Computed values

When the (110) Co2Pt surface (space group I4/mmm) (film 9.3 angstroms in thickness) is calculated with PBEsol+DMFT, the long-time d-shell moment in the paramagnet (maximum over sites) is 1.395 μB, the largest instantaneous d-electron local moment is 1.827 μB and the quasi-particle mass in units of the bare band mass is 3.021.
We ran PBEsol+DMFT on a neutral O vacancy (next to 2 Pd and 1 Sb) in Pd3SbO8 (space group R-3m) (24-atom cell) and found that its long-time d-shell moment in the paramagnet (maximum over sites) is 0.056 μB and its largest instantaneous d-electron local moment is 1.116 μB.